## Fe [Im-3m, no. 229], cleavage through a sheet of Ni on Fe sites in the (110) plane, 4.55 Ni atoms/nm² (1 per 4 primitive surface cells), charge-neutral supercell, cleaved between atomic layers 1.97 Å apart
r2SCAN+rVV10 on rescaled PBEsol geometries results
remark: the same calculation in PBEsol missed its lab check
change in relaxed work of separation per Ni atom (bulk-to-surface segregation energy, negative if embrittling): -0.25 eV
relative change in relaxed W$_{sep}$ vs. the pure crystal: -3.0 %

## Co [P6$_3$/mmc, no. 194], cleavage through a sheet of Ni on Co sites in the (0001) plane, 4.78 Ni atoms/nm² (1 per 4 primitive surface cells), charge-neutral supercell, cleaved between atomic layers 1.98 Å apart
r2SCAN+rVV10 on rescaled PBEsol geometries results
remark: the same calculation in PBEsol missed its lab check
change in relaxed work of separation per Ni atom (bulk-to-surface segregation energy, negative if embrittling): 0.01 eV
relative change in relaxed W$_{sep}$ vs. the pure crystal: 0.1 %